Computed values

We ran DFT-PBE on Cd2SSe (P3m1) (-3.6% biaxial strain in the (0001) plane) and found that its strain-induced change in total energy is 20.50 meV per atom and its average in-plane stress (tensile positive) is -3.173 GPa.
When ordered NiGe$_{0.25}$Si$_{0.75}$ (Pm) (biaxially strained by +1.5% in the (001) plane) is calculated with GFN1-xTB (tight binding) (remark: doubtful: it relaxed to a cell whose proportions differ from the given one's by over 8%), the strain-induced change in total energy is 2.091 meV per atom and the average in-plane stress (tensile positive) is 1.735 GPa.
When Bi$_{5}$SbTe$_{6}$ (P3m1) (biaxially strained by +1.5% in the (0001) plane) is calculated with GFN1-xTB (tight binding), the strain-induced change in total energy is 2.484 meV per atom and the average in-plane stress (tensile positive) is 0.857 GPa.
When NiPd (P-3m1) (-1.5% [11-20] uniaxial strain) is calculated with CHGNet 0.3.0 (machine-learned potential), the strain-induced change in total energy is 1.228 meV per atom and the longitudinal stress in uniaxial tension (+) or compression (−) is -1.999 GPa.
When In2GaP3 (Imm2) (+4.5% shear strain between [010] and [001]) is calculated with DFT-PBEsol, the strain-induced change in total energy is 7.346 meV per atom and the shear stress is 2.224 GPa.
We ran PBE+D3(BJ) on ordered W$_{0.5}$Mo$_{0.5}$STe (P-6m2) (+0.5% [0001] uniaxial strain) and found that its strain-induced change in total energy is 0.063 meV per atom and its longitudinal stress in uniaxial tension (+) or compression (−) is 0.338 GPa.
We ran PET-OMAD-S (machine-learned potential) on Ge3Si (R3m) (-3% biaxial strain in the (10-10) plane) and found that its strain-induced change in total energy is 18.56 meV per atom and its average in-plane stress (tensile positive) is -4.612 GPa.
We ran DFT-PBE on pyrochlore-type lanthanum zirconate ([001] axis strained by +4.5%, remaining dimensions unchanged) and found that its strain-induced change in total energy is 22.89 meV per atom and its longitudinal stress in uniaxial tension (+) or compression (−) is 11.02 GPa.
When quartz-type germania (biaxially strained by +0.75% in the (11-20) plane) is calculated with rigid-ion Morse (force field), the strain-induced change in total energy is 0.196 meV per atom and the average in-plane stress (tensile positive) is 0.271 GPa.
When hafnia (HfO$_{2}$) (Pca2$_{1}$) (-2.4% [010] uniaxial strain) is calculated with PET-MAD-S 1.6 (machine-learned potential), the strain-induced change in total energy is 6.874 meV per atom and the longitudinal stress in uniaxial tension (+) or compression (−) is -8.024 GPa.
We ran MEAM (force field) on MnFeNi6 (P4/mmm) (+0.8% biaxial strain in the (001) plane) and found that its strain-induced change in total energy is 1.095 meV per atom and its average in-plane stress (tensile positive) is 1.920 GPa.
When Ta3NbS7Se (P3m1) (+3% biaxial strain in the (0001) plane) is calculated with PBE+D3(BJ), the strain-induced change in total energy is 24.62 meV per atom and the average in-plane stress (tensile positive) is 6.812 GPa.
When Hf$_{4}$Al$_{2}$CN (P-3m1) (biaxially strained by -1.6% in the (0001) plane) is calculated with PET-OMat-S (machine-learned potential), the strain-induced change in total energy is 7.350 meV per atom and the average in-plane stress (tensile positive) is -4.718 GPa.
We ran PET-OMat-S (machine-learned potential) on sodium hydride (NaH) (Fm-3m) ([001] axis strained by +2.4%, remaining dimensions unchanged) and found that its strain-induced change in total energy is 1.141 meV per atom and its longitudinal stress in uniaxial tension (+) or compression (−) is 1.029 GPa.
We ran PBE+D3(BJ) on bismuth monotelluride (BiTe) (P-3m1) (biaxially strained by -1.6% in the (0001) plane) and found that its strain-induced change in total energy is 3.360 meV per atom and its average in-plane stress (tensile positive) is -1.031 GPa.
We ran rigid-ion Morse (force field) on ordered Mg$_{0.5}$Zn$_{0.5}$Al$_{2}$O$_{4}$ (Cm) (biaxially strained by +1.5% in the (001) plane) and found that its strain-induced change in total energy is 2.572 meV per atom and its average in-plane stress (tensile positive) is 2.871 GPa.
We ran PET-MAD-S 1.6 (machine-learned potential) on PZO (PbZrO$_{3}$) (Amm2) (biaxially strained by +2% in the (001) plane) and found that its strain-induced change in total energy is 9.634 meV per atom and its average in-plane stress (tensile positive) is 5.165 GPa.
We ran PET-MAD-S 1.6 (machine-learned potential) on zirconium germanate (ZrGeO$_{4}$) (R-3m) (shear strain of +1.2% between the [1-100] and [0001] directions) and found that its strain-induced change in total energy is 0.110 meV per atom and its shear stress is 0.153 GPa.
We ran MACE-MPA-0 (machine-learned potential) on WMo$_{6}$C$_{7}$ (P-6m2) (ε$_{biax}$ = +1.6% in the (11-20) plane, all other strains zero) and found that its strain-induced change in total energy is 15.08 meV per atom and its average in-plane stress (tensile positive) is 14.30 GPa.
We ran GFN1-xTB (tight binding) on wurtzite gallium arsenide (ε$_{biax}$ = +3% in the (0001) plane, all other strains zero) and found that its strain-induced change in total energy is 17.13 meV per atom and its average in-plane stress (tensile positive) is 3.534 GPa.
When zinc blende indium nitride (+1% [111] uniaxial strain) is calculated with DFT (LDA), the strain-induced change in total energy is 1.020 meV per atom and the longitudinal stress in uniaxial tension (+) or compression (−) is 2.094 GPa.
When SnGe (I-4m2) (+3.6% uniaxial strain along [110], other dimensions held) is calculated with DFT-PBEsol (remark: doubtful), the strain-induced change in total energy is 10.73 meV per atom.
We ran DFT-PBEsol on W2MoO9 (Cmmm) (+0.8% biaxial strain in the (001) plane) and found that its strain-induced change in total energy is 2.415 meV per atom and its average in-plane stress (tensile positive) is 3.585 GPa.
When rock salt barium selenide (ε$_{biax}$ = +1.5% in the (001) plane, all other strains zero) is calculated with DFT-PBE, the strain-induced change in total energy is 4.128 meV per atom and the average in-plane stress (tensile positive) is 1.282 GPa.
We ran PET-OMAD-S (machine-learned potential) on HfSnO$_{4}$ (Cmmm) (biaxially strained by +2% in the (001) plane) and found that its strain-induced change in total energy is 9.665 meV per atom and its average in-plane stress (tensile positive) is 6.098 GPa.
We ran SevenNet-0 (machine-learned potential) on SrBiO$_{2}$I (Cmcm) (biaxially strained by -0.5% in the (010) plane) and found that its strain-induced change in total energy is 0.367 meV per atom and its average in-plane stress (tensile positive) is -0.490 GPa.
When Sr2TiSnO6 (Fm-3m) (-2.4% uniaxial strain along [110], other dimensions held) is calculated with PET-OMat-S (machine-learned potential), the strain-induced change in total energy is 6.755 meV per atom and the longitudinal stress in uniaxial tension (+) or compression (−) is -7.075 GPa.
We ran MACE-MPA-0 (machine-learned potential) on PtPd$_{3}$Ge$_{4}$ (Pm) (biaxially strained by -1% in the (001) plane) and found that its strain-induced change in total energy is 1.633 meV per atom and its average in-plane stress (tensile positive) is -1.604 GPa.
When wurtzite GaP (P63mc) (+1% biaxial strain in the (10-10) plane) is calculated with CHGNet 0.3.0 (machine-learned potential), the strain-induced change in total energy is 1.299 meV per atom and the average in-plane stress (tensile positive) is 0.914 GPa.
We ran GFN1-xTB (tight binding) on titanium dioxide (TiO$_{2}$) (Fd-3m) (biaxially strained by +1.5% in the (001) plane) and found that its strain-induced change in total energy is 1.674 meV per atom and its average in-plane stress (tensile positive) is 0.842 GPa.
We ran DFT-PBE on TiSiC$_{2}$ (P6$_{3}$mc) (-1.5% [0001] uniaxial strain) and found that its strain-induced change in total energy is 2.714 meV per atom and its longitudinal stress in uniaxial tension (+) or compression (−) is -4.725 GPa.
When magnesium aluminate spinel (Fd-3m) (biaxially strained by -0.5% in the (001) plane) is calculated with PBEsol+D3, the strain-induced change in total energy is 0.308 meV per atom and the average in-plane stress (tensile positive) is -1.082 GPa.